Simulation summary

Zr$_{3}$NO(0001) slab (R$\bar{3}$), 15.6 Å thick film
functional: r²SCAN
calculated band-gap energy: 0.00 eV

SrMg$_{5}$S$_{6}$ (C2/m)
functional: DFT-LDA
calculated band-gap energy: 2.91 eV

ZrIrP (Pnma)
functional: HISS
calculated band-gap energy: 0.00 eV

CoNi$_{3}$(100) slab (Imm2), 7.3 Å thick film
functional: HSE
calculated band-gap energy: 0.00 eV

LaIrRhSnP(100) slab (P4/nmm), 4.1 Å thick film
functional: r²SCAN
calculated band-gap energy: 0.00 eV

Sc$_{5}$Al$_{3}$ (I4/mmm)
functional: HSE
calculated band-gap energy: 0.00 eV

Sr2Ag2Ge (C2/c)
functional: DFT-LDA
calculated band-gap energy: 0.00 eV

KHg$_{4}$Bi$_{2}$As (P4/mmm)
functional: WC
calculated band-gap energy: 0.00 eV